Computed values

Q: What does LDA on r2SCAN+rVV10 geometries give for a shorted capacitor of monoclinic (P21/c) Hf0.5Zr0.5O2 (001) between Ni(001) electrodes (8 cation planes thick, ordered alloy, clamped to the polar phase's lattice, twofold axis a along the polar phase's long axis, fcc Ni strained to fit the film, abrupt single-domain model) (remark: not checked against measurements)?
A: The energy measured from that of the same MIM capacitor with a polar film is -52 meV per formula unit and the energy relative to the polar capacitor attributable to the two interfaces plus the field is -0.11 J/m^2.